{"formula": "Ca4Ce3NpN8", "sg": "R-3m, #166", "xc": "r²SCAN", "electron band mass [mₑ]": 14.00}
{"formula": "LaBr3", "sg": "Cmcm, #63", "xc": "r2SCAN+rVV10", "electron band mass [mₑ]": 1.70}
{"formula": "SnGeOF2", "sg": "C2/m, #12", "xc": "r2SCAN+rVV10", "electron band mass [mₑ]": 1.20}
{"formula": "orthorhombic PbO", "xc": "r2SCAN+rVV10", "electron band mass [mₑ]": 0.35}
{"formula": "CsRuCl6", "sg": "R-3m, #166", "xc": "r2SCAN+rVV10", "electron band mass [mₑ]": 42.00}
{"formula": "Li4Sm3TbTe8", "sg": "R-3m, #166", "xc": "r2SCAN+rVV10", "electron band mass [mₑ]": 0.42}
{"formula": "Fr3RbSe2", "sg": "P-4m2", "xc": "r2SCAN+rVV10", "electron band mass [mₑ]": 0.29}
{"formula": "MnGeS4", "sg": "C2/m", "xc": "r2SCAN+rVV10", "electron band mass [mₑ]": 0.78}
{"formula": "C13H11BrO2S", "sg": "P-1, #2", "xc": "r2SCAN+rVV10", "electron band mass [mₑ]": 4.50}
{"formula": "K2Pu3Cl8", "sg": "C2/m", "xc": "r2SCAN+rVV10", "electron band mass [mₑ]": 4.20}
{"formula": "C6H3N2SBr", "sg": "P-1, #2", "xc": "r2SCAN+rVV10", "electron band mass [mₑ]": 6.60}
{"formula": "C13H13FO4S", "sg": "P-1, #2", "xc": "r2SCAN+rVV10", "electron band mass [mₑ]": 5.80}